[transition-state theory on r2SCAN+rVV10 (no better than guessing on published processes)] Cu(111) (bare) versus SiOCH, represented by methylated amorphous SiO₂ with 2.8 Si–CH₃ and 1.4 OH per nm², initial uptake of RuO4 after the inhibitor acetylacetone (enol) (100 Pa; a layer with a one-molecule gap in each cell wherever it stays), P_prec = 10 Pa (remark: this method missed its lab check on sticking probabilities; first steps on ideal surfaces, not a film's selectivity; one patch of a glass that a learned potential made; the slab may have a lower form; this approach missed its lab check on selectivity; uptake on Cu(111) may be too high; uptake on SiOCH may be too low): log10 of the uptake selectivity for Cu(111) over SiOCH (ratio of rates) at 150 °C = 13.2, log10 of the uptake selectivity for Cu(111) over SiOCH (ratio of rates) at 250 °C = 11.5, log10 of the uptake selectivity for Cu(111) over SiOCH (ratio of rates) at 350 °C = 10.2